DFT results

rVV10 run on C8H32B6CrO2 (space group P21/c, No. 14), external pressure of 4.5 GPa (remark: not the ground state; doubtful: a reported test of magnetic order or of stability may not show what is said of it) finished: maximum site-projected spin moment = 1.520 μ_B
HSE06+D3 run on C2H6Cd (space group P21/c), +4.5% shear strain between [010] and [100] (remark: doubtful) finished: harmonic mean of the directional hole effective masses = 1.328 mₑ
HSE run on Ba3V2O8 (space group R-3m), -2% biaxial strain in the (0001) plane finished: ε_zz (z normal to the (0001) plane) = 1.410 %
PET-OMat-S+D3(BJ) (machine-learned potential) run on AlCoMnTa (space group F-43m, No. 216) finished: K_0 = 222 GPa